First-principles data

In₂SnC (indium tin carbide) in P6₃/mmc, No. 194 by PBEsol -> bulk modulus B_0 76 GPa
MgCoIrSn in F-43m, -1.5% biaxial strain in the (110) plane by PBEsol -> computed energy band gap 0.00 eV
C₄H₇BrClNS₂ in Cc, No. 9 by PET-MAD-S 1.6 (machine-learned potential) -> Voigt–Reuss–Hill shear modulus 2.60 GPa, aggregate Young's modulus Y (VRH) 6.96 GPa, ν_H 0.338, longitudinal sound speed in the polycrystalline material 2.384 km s⁻¹, polycrystalline transverse sound velocity 1.179 km s⁻¹, Debye temperature derived from elastic moduli 164.3 K
beta-manganese monoboride, +0.75% biaxial strain in the (010) plane by r2SCAN-L -> magnetic moment 1.00 Bohr magnetons per atom [experiment: unstrained MnB (Pnma): saturation moment per atom = 0.96 μB]
Ti₄SnSb (titanium tin antimonide) in P-6m2, No. 187 by r²SCAN -> density of states within about 0.2 eV of the Fermi energy 1.085 states/eV per atom
Hf₂Ge (hafnium germanide) in I4/mcm, No. 140, +0.8% biaxial strain in the (110) plane by SevenNet-l3i5 (machine-learned potential) -> volume 19.6 A^3/atom
Na2InH5 in P4/mmm by r²SCAN -> volume 14.6 A^3/atom
ordered Cd₀.₂₅Zn₀.₇₅O in R-3m, No. 166 by r2SCAN+D4 (remark: doubtful) -> hole eff. mass (directional harmonic avg.) 0.786 m₀